crystal; space group; system; method; result; measured
Ni6PtGe4; P3m1; Sb substituting for Ge (site 1 of 4), 1 in 12; HSE06 hybrid DFT; density of states within about 0.4 eV of the Fermi level 0.296 states/eV per atom; -
Cs2 H2 Pd1(0 0 1) slab; Pnnm; 8.1 Å film; DFT (PBEsol); ionization potential 3.06 eV; -
Nb₂AlC MAX phase; P6₃/mmc; Li dopant on an Al site (Li_Al), 1 in 8; PBEsol+DMFT; "largest lasting moment of a d shell in the paramagnet 0.093 μB; largest instantaneous moment of a d shell 1.698 μB"; -
bcc tantalum(0 0 1) slab; -; 4.9 Å film; EAM (force field); surface energy 2.29 J/m²; Ta (bcc, Im-3m): mean surface energy 2.9 J/m² (best value, extrapolated to 0 K)